amorphous SiO2 with 4.1 OH per nm², tricarbonyl(1,3-cyclohexadiene)ruthenium adsorbed on a full inhibitor layer of (dimethylamino)trimethylsilane (bound by SiMe3(NMe2) + H* → SiC3H9* + C2H7N; 2.8 per nm²), 1.45 nm² cell by r2SCAN+rVV10 (remark: not checked against measurements; one patch of a glass that a learned potential made; the slab has a lower form) → molecular adsorption energy (negative if bound) -0.55 eV
bare W(110) surface, tris(dimethylamino)silane adsorbed on a full inhibitor layer of butanethiol (bound by BuSH → C4H9* + S* + ½ H2; 2.7 per nm²), less one molecule per cell,, simulation cell cross-section 1.48 nm² by optB88-vdW//r2SCAN+rVV10 (remark: not checked against measurements) → molecular adsorption energy (negative if bound) -1.10 eV
β-phase Si3N4(0001) covered by 6.0 OH and 6.0 NH per nm², bis(acetylacetonato)dicarbonylruthenium adsorbed, simulation cell cross-section 1.50 nm² by rev-vdW-DF2//r2SCAN+rVV10 (remark: not checked against measurements; the slab has a lower form) → molecular adsorption energy (negative if bound) -0.74 eV